First-principles data

| crystal | symmetry | system | theory | remark | density of states within about 0.4 eV of the Fermi energy [states/eV per atom] |
|---|---|---|---|---|---|
| TiSeS | P-3m1 | - | LDA | - | 0.291 |
| Na2H | P-3m1 | - | PBEsol+D3(BJ) | - | 0.204 |
| LaCu2Ge2 | I4/mmm | Si substituting for Ge, 25% Si | RPBE | - | 0.285 |
| CaCd3 | Pm-3m | - | SCAN | doubtful | 0.487 |